Computed values

crystal & space group & case & method & remark & result \\
\hline
CaCdSn & #189 & wavelength: 633, thickness: 10 & DFT (r2SCAN) & - & optical reflectivity at a wavelength of 633 nm 63 %; plasmonic quality factor −ε_1/ε_2 at 633 nm 0.03; L* value 82; redness (a*) 1; CIE b* 3; chroma 3 \\
Na3O(NO2) & #38 & start: HSE06 & G0W0 from HSE06 & - & min. E_g^dir (G0W0, HSE06 start) 4.38 eV; E_g^dir − E_g (HSE06+G0W0) 0.04 eV \\
K2GaAs2 & #62 & temperature: 300 & r²SCAN+rVV10 & - & mean κ_lat at 300 K with no phonon–isotope scattering (r2SCAN phonon BTE) 0.61 W/m-K; four-phonon scattering fraction for heat-carrying modes at 300 K from the Boltzmann transport equation with r2SCAN 9 %; r2SCAN BTE mean free path Λ_50 at 50% thermal conductivity accumulation at 300 K 11.6 nm \\
Pb3MgNb2O9 & P-3m1 & gap: HSE06, wavelength: 589, thickness: 500 & an independent-particle absorption spectrum with spin-orbit coupling (PBE, with HSE06's shift) & - & theoretical optical absorption edge minus bandgap (with SOC) 0.01 eV; polarization anisotropy of the absorption onset with spin-orbit coupling 0.00 eV; linear absorption coefficient at a wavelength of 589 nm including spin-orbit effects 0.00 per μm; upper limit of solar power conversion efficiency (PCE) for a 500 nm film with SOC included 2.0 %; n(589 nm) with SOC 2.72; birefringence at 589 nm with SOC 0.067 \\
Li2CaPbF6 & #225 & - & hybrid DFT (HSE06) & - & magnetization M 0.00 μB/atom \\
Li2Zn2SiTe5 & C2 & - & DFT (r2SCAN) & - & volume 29.2 A^3/atom \\
CaN2 & I4/mmm & - & DFT (r2SCAN) & - & maximum local moment m_max 0.25 μ_B; saturation magnetization 0.00 T; Fermi-level spin polarization magnitude 0.0 %; lowest energy among non-FM spin configurations, referenced to FM -43 meV per magnetic atom \\
InBi & P4/nmm & compare: structure & RPBE against the same structure & - & RPBE energy relative to the lower-energy structure reported for its trial 33 meV/atom \\
LiAgI2 & #26 & - & r²SCAN+rVV10 & - & enthalpy of formation -0.80 eV/atom \\
Fe3AuN & #221 & - & DFT (r2SCAN) & - & ρ 10.75 g/cm^3; energy relative to competing phases -13 meV/atom; atomization energy per atom 4.53 eV/atom; electronic DOS g(E_F) 0.48 per eV per atom \\
Sc3TaC2 & #166 & - & r²SCAN, for the best-conducting or the mean polarisation & above a zero of ε1 at 1.52 eV that is too damped to count & lowest plasmon resonance energy (max-conductivity or avg. polarization) 16.25 eV \\
sphalerite (zinc(II) sulfide) & - & temperature: 300, bands: hse06, carriers: holes, doping: 19 & strained cells' levels (r²SCAN, without spin-orbit coupling) & - & valence-band deformation potential 1.9 eV \\
K2TeCl4 & I4/mmm & - & hybrid DFT (HSE06) & - & theoretical direct band gap 3.13 eV \\
CsTlO2 & #166 & - & r²SCAN, of the electrons alone, at long wavelengths & - & refractive index n 1.645; optical birefringence 0.261 \\
Zr6CoIn2 & #189 & - & DFT (r2SCAN) & - & maximum local moment m_max 0.14 μ_B; saturation magnetization 0.10 T; Fermi-level spin polarization magnitude 7 %; lowest energy among non-FM spin configurations, referenced to FM 6.2 meV per magnetic atom \\
BaMgSn3 & #107 & - & DFT (r2SCAN) & - & enthalpy of formation -0.43 eV/atom \\